DFT results

SrOsO3 (C2/m)
functional: r²SCAN
mean Bader charge (Sr): 1.67 e
mean Bader charge (Os): 1.73 e
mean Bader charge (O): -1.13 e

double perovskite Ca2InTaO6
functional: r2SCAN shifted to the HSE06 gap
refractive index at 589 nm (at 13° from c): 2.00
refractive index at 589 nm (at 21° from a): 2.02
refractive index at 589 nm (along b): 2.02

BaAgSn3 (#107)
functional: r²SCAN
mean Bader basin volume (Ba): 29.1 Å³
mean Bader basin volume (Ag): 24.9 Å³
mean Bader basin volume (Sn): 30.4 Å³

CsRb3In2I6 (C2/m)
functional: r2SCAN+rVV10
mean Bader basin volume (Cs): 40.1 Å³
mean Bader basin volume (Rb): 30.8 Å³
mean Bader basin volume (In): 34.9 Å³
mean Bader basin volume (I): 60.0 Å³

Ni4Rh4Cu (#139)
functional: r²SCAN
states at the Fermi level per eV per atom of its element (Ni 3d): 1.04
states at the Fermi level per eV per atom of its element (Rh 4d): 0.97
states at the Fermi level per eV per atom of its element (Cu 3d): 0.31

MnFe4Pt15 (#123)
functional: r²SCAN
states at Fermi level with spin-orbit coupling: 0.77 per eV per atom
cohesive energy with spin-orbit coupling: 5.26 eV/atom

Cs4CdSb2Cl12 (#166)
functional: r2SCAN+rVV10
electron mass (in the ab plane): 0.60 m_e
electron mass (along c): 0.49 m_e

YScMg4 (#216)
functional: r²SCAN
interband ε2 (0.5 eV): 90
interband ε2 (0.75 eV): 61
interband ε2 (1 eV): 29
interband ε2 (1.25 eV): 15
interband ε2 (1.5 eV): 8.5
interband ε2 (2 eV): 12

MgNi2RhB (#123)
functional: r²SCAN
bulk modulus: 177 GPa

Ba2Au3Sn (#44), 119Sn Mössbauer spectrum
functional: r²SCAN
isomer shift against CaSnO3 or SnO2 (Sn): 1.98 mm/s
quadrupole splitting (Sn): 0.55 mm/s
field gradient Vzz (Sn): -6.37 ×10²¹ V/m²
field gradient's asymmetry (Sn): 0.52

K2CdSb2 (#12)
functional: r2SCAN+rVV10
nearest neighbours (Cd–Sb): 2.83 Å
nearest neighbours (Sb–Sb): 2.88 Å
nearest neighbours (K–Sb): 3.51 Å

RbPH2Cl8 (#2)
functional: r2SCAN+rVV10
electron mass (at 22° from [1−11]): 1.9 m_e
electron mass (at 18° from [1−1−1]): 2.7 m_e
electron mass (at 14° from [110]): 9.7 m_e

BaBAsS4 (#62)
functional: r2SCAN+rVV10
electron mass (along b): 0.38 m_e
electron mass (along c): 2.1 m_e
electron mass (along a): 3.1 m_e

Y3Ag3ZrSe8 (#166)
functional: r2SCAN + SOC
r2SCAN gap with the coupling: 1.26 eV

Eu(OH)I (#12)
functional: r²SCAN
electron mass (at 14° from [101]): 0.31 m_e
electron mass (along b): 0.32 m_e
electron mass (at 14° from [10−1]): 0.34 m_e

LaMnC (#129)
functional: r2SCAN+rVV10
resistivity times mean free path along worst axis: 26.9 ×10⁻¹⁶ Ω m²
spin polarisation of current: -23 %

La3AlVSe7 (#173)
functional: r2SCAN+rVV10
largest spin moment within a sphere: 2.36 μB
mean spin splitting in the top 1 eV of filled states: 0.004 eV
mean spin splitting in the bottom 1 eV of empty states: 0.006 eV
best other order less best altermagnet: 0.0 meV per magnetic atom

TlReOBr4 (#12)
functional: r2SCAN+rVV10
mean Bader basin volume (Tl): 28.1 Å³
mean Bader basin volume (Re): 12.9 Å³
mean Bader basin volume (O): 12.6 Å³
mean Bader basin volume (Br): 31.6 Å³

MgMoO4 (#13)
functional: r²SCAN
electron effective mass: 2.80 m_e

Sr2CuO2(CO3) (#121)
functional: HSE
calculated least direct gap: 3.54 eV

Pb3Ga10GeO20 (C2/m)
functional: r2SCAN shifted to the HSE06 gap
refractive index at 589 nm (at 20° from a): 1.97
refractive index at 589 nm (along b): 1.97
refractive index at 589 nm (at 39° from c): 1.99

Ag4Sb (I4/m)
functional: r²SCAN
elastic constant (C16): -7.8 GPa

Zr3SnP (#63)
functional: r²SCAN
reflectance (450 nm): 44 %
reflectance (550 nm): 47 %
reflectance (633 nm): 51 %
reflectance (650 nm): 51 %

Eu2H3Cl (#164)
functional: r²SCAN
gap slope with pressure: -65.3 meV/GPa
calculated gap slope with log volume: 2.85 eV
calculated least direct gap slope with log volume: 2.82 eV
log moment slope with log volume: 0.00
hydrostatic bulk modulus: 43.6 GPa